Calculated properties

## SiP2S6 (space group #146)
r2SCAN+rVV10 shifted to the HSE06 gap results
refractive index at long wavelengths: 2.61
electronic permittivity: 6.80
refractive index at 589 nm: 2.78
birefringence at long wavelengths: 0.445
birefringence at 589 nm: 0.552
Abbe number: 11

## RbCuCdO2 (space group #13)
r2SCAN shifted to the HSE06 gap results
refractive index at long wavelengths: 1.98
electronic permittivity: 3.92
refractive index at 589 nm: 2.07
birefringence at long wavelengths: 0.184
birefringence at 589 nm: 0.226
Abbe number: 15

## CsRb2SiF7 (space group #127)
r2SCAN shifted to the HSE06 gap results
refractive index at long wavelengths: 1.45
electronic permittivity: 2.09
refractive index at 589 nm: 1.45
birefringence at long wavelengths: 0.006
birefringence at 589 nm: 0.007
Abbe number: 110

## Rb2NaLuCl6 (space group #225)
r2SCAN+rVV10 shifted to the HSE06 gap results
refractive index at long wavelengths: 1.66
electronic permittivity: 2.77
refractive index at 589 nm: 1.68
Abbe number: 44
onset of direct absorption at 1 per μm: 6.77 eV
computed onset above band gap: 0.20 eV

## C14H18N2OS (space group #2)
r2SCAN+rVV10 shifted to the HSE06 gap results
refractive index at long wavelengths: 1.73
electronic permittivity: 2.98
refractive index at 589 nm: 1.77
birefringence at long wavelengths: 0.211
birefringence at 589 nm: 0.236
Abbe number: 24

## Mn5VO12 (space group C2/m)
r2SCAN+U+rVV10 shifted to the HSE06 gap results
refractive index at long wavelengths: 2.44
electronic permittivity: 5.93
refractive index at 589 nm: 2.58
birefringence at long wavelengths: 0.526
birefringence at 589 nm: 0.611
onset of direct absorption at 1 per μm: 2.63 eV

## LuTa7O19 (space group #188)
r2SCAN shifted to the HSE06 gap results
refractive index at long wavelengths: 2.15
electronic permittivity: 4.63
refractive index at 589 nm: 2.21
birefringence at long wavelengths: 0.057
birefringence at 589 nm: 0.068
Abbe number: 30

## C2H12ClNNa2O8P2 (space group #11)
r2SCAN+rVV10 shifted to the HSE06 gap results
refractive index at long wavelengths: 1.56
electronic permittivity: 2.43
refractive index at 589 nm: 1.57
birefringence at long wavelengths: 0.046
birefringence at 589 nm: 0.047
Abbe number: 68

## CaCu2O2 (space group #141)
r2SCAN shifted to the HSE06 gap results
refractive index at long wavelengths: 2.30
electronic permittivity: 5.31
refractive index at 589 nm: 2.46
birefringence at long wavelengths: 0.082
birefringence at 589 nm: 0.136
onset of direct absorption at 1 per μm: 2.76 eV

## Ba10N5ICl4 (space group R-3m)
r2SCAN+rVV10 shifted to the HSE06 gap results
refractive index at long wavelengths: 2.20
electronic permittivity: 4.82
refractive index at 589 nm: 2.38
birefringence at long wavelengths: 0.012
birefringence at 589 nm: 0.002
onset of direct absorption at 1 per μm: 2.34 eV

## K3Y2CrSe6 (space group #12)
r2SCAN+rVV10 shifted to the HSE06 gap results
refractive index at long wavelengths: 2.40
electronic permittivity: 5.75
refractive index at 589 nm: 2.72
birefringence at long wavelengths: 0.173
birefringence at 589 nm: 0.355
onset of direct absorption at 1 per μm: 2.25 eV

## alpha-terbium metaborate
r2SCAN shifted to the HSE06 gap results
refractive index at long wavelengths: 1.73
electronic permittivity: 3.00
refractive index at 589 nm: 1.75
birefringence at long wavelengths: 0.068
birefringence at 589 nm: 0.071
Abbe number: 73

## SrTaF7 (space group #11)
r2SCAN shifted to the HSE06 gap results
refractive index at long wavelengths: 1.55
electronic permittivity: 2.41
refractive index at 589 nm: 1.56
birefringence at long wavelengths: 0.012
birefringence at 589 nm: 0.012
Abbe number: 81

## K2Mg2Nb4O13 (space group C2/m)
r2SCAN shifted to the HSE06 gap results
refractive index at long wavelengths: 1.95
electronic permittivity: 3.81
refractive index at 589 nm: 2.00
birefringence at long wavelengths: 0.124
birefringence at 589 nm: 0.134
Abbe number: 30

## C14H20FNOS (space group #4)
r2SCAN+rVV10 shifted to the HSE06 gap results
refractive index at long wavelengths: 1.67
electronic permittivity: 2.80
refractive index at 589 nm: 1.70
birefringence at long wavelengths: 0.087
birefringence at 589 nm: 0.096
Abbe number: 38

## KScSiSe4 (space group P21/m)
r2SCAN+rVV10 shifted to the HSE06 gap results
refractive index at long wavelengths: 2.40
electronic permittivity: 5.78
refractive index at 589 nm: 2.58
birefringence at long wavelengths: 0.155
birefringence at 589 nm: 0.216
onset of direct absorption at 1 per μm: 2.60 eV